crystal & symmetry & case & theory & remark & result \\
\hline
monoclinic VSCl & C2/m & - & DFT (LDA) & - & average DOS within approximately ±0.2 eV of the Fermi level 0.773 states/eV per atom; largest on-site spin moment 0.000 μ_B \\
MgZnAl & Cmcm & - & PET-OMAD-S (machine-learned potential) & without LO-TO splitting & ω_max(Γ) 344 cm^-1 \\
monoclinic Be2Na2AsP & C2/m & - & DD-r²SCANH & - & calculated E_gap 2.4 eV \\
Nb2Co & I4/mmm & - & PBEsol+DMFT & - & maximum dynamically screened moment of a d shell in the paramagnetic state 0.502 μ_B; largest instantaneous d-shell magnetic moment 1.751 μ_B; mass enhancement m*/m 1.694 \\
trigonal Ag2MgSrSi2 & P-3m1 & - & DFT-PBEsol & - & ρλ figure of merit for basal-plane transport 14.05 10⁻¹⁶ Ω m²; ρλ product along [001] 17.97 10⁻¹⁶ Ω m²; ν_VRH 0.271; polycrystalline longitudinal elastic wave velocity v_l 4.733 km s⁻¹; polycrystalline transverse sound velocity 2.652 km s⁻¹; Θ_D (elastic) 323.0 K \\
CdMgO2 & P4/mmm & - & DFT-r2SCAN & without LO-TO splitting & ω_max(Γ) 508 cm^-1 \\
tetragonal Mn2B (dimanganese boride) & I4/mcm & - & HSE03 & - & average DOS within approximately ±0.4 eV of the Fermi level 0.618 states/eV per atom \\
orthorhombic Y2Si3 & Fdd2 & - & PET-OMAD-S (machine-learned potential) & - & VRH shear modulus G 42.80 GPa; polycrystalline Young's modulus (Hill) 110.9 GPa; ν_VRH 0.295; polycrystalline longitudinal elastic wave velocity v_l 5.665 km s⁻¹; polycrystalline transverse sound velocity 3.052 km s⁻¹; Θ_D (elastic) 380.5 K \\
trigonal InSc2N3 & P-3m1 & +1% uniaxial deformation along [0001] & DFT-r2SCAN & - & lowest zone-centre optic mode frequency (negative when imaginary) 120.5 cm^-1; lattice thermal conductivity at room temperature, averaged over x, y and z 13.11 W/m-K; basal-plane (⊥ c) lattice thermal conductivity at room temperature 14.53 W/m-K; c-axis κ_lat at room temperature 10.28 W/m-K; average κ_L at room temperature (isotopically pure) 13.12 W/m-K \\
monoclinic HgPdTl2Cl6 & C2/m & - & DFT-PBEsol & - & E_form -0.8 eV atom⁻¹ \\
WRu2 & P-1 & - & AM05 & - & average DOS within approximately ±0.2 eV of the Fermi level 0.757 states/eV per atom \\
rhombohedral AlIn4P4Sb & R3m & - & PET-OMat-S (machine-learned potential) & - & c44 26.11 GPa; ν_VRH 0.272; Vickers hardness H_V from an empirical formula 4.522 GPa; polycrystalline longitudinal elastic wave velocity v_l 4.623 km s⁻¹; polycrystalline transverse sound velocity 2.587 km s⁻¹; Θ_D (elastic) 285.2 K \\